Computed values

Crystal	Space group	Theory	Remark	Formation energy referenced to the Cmcm phases of CrVO4 and TiVO4 [meV atom⁻¹]
titanium chromium vanadium oxide TiCrV2O8	C2/m	PBE	doubtful: the cell and its end members may not have kept one structure	6.969